Computed values

We ran AM05 on LaScO₂Se (Cmcm) and found that its computed band gap is 2.10 eV. When intermetallic SrCd₆ZnAg₃ (Amm2) is calculated with r²SCAN, the computed band gap is 0.00 eV. We ran rSCAN on V2CrB6 (P6/mmm) and found that its computed band gap is 0.00 eV. When intermetallic NbW₇ (P4/mmm) (under 16 GPa) is calculated with HSE06, the computed band gap is 0.00 eV.